Computed values

[LDA] HfTiN (space group Cmmm), (100) slab, 13.9 Å slab: density of states within about 0.2 eV of the Fermi level = 0.597 states/eV per atom
[GGA-PBE] HfCoNiSi2 (space group I-4m2): density of states within about 0.2 eV of the Fermi level = 0.605 states/eV per atom, spin polarisation near the Fermi level = 6.48 %, largest spin moment on one atom = 0.434 μB